Simulation summary

According to r2SCAN ΔSCF on r2SCAN+rVV10 geometries, a surface Ti atom (bonded to 6 O; 1.5 Å below the adsorbate-free surface's top heavy atom; Ti-O 1.81 to 2.16 Å) beside intact adsorbed ZrCl4 on hydroxylated anatase TiO2(001), with 4.7 terminal OH per nm² (coverage 0.78 per nm²) (remark: its lab check passed, but had no case like this; the real surface's full reconstruction is left out; less sure for a transition metal in a compound) has a Ti 2p3/2 core-level shift excluding final-state screening, relative to the same line of the substrate of -0.52 eV.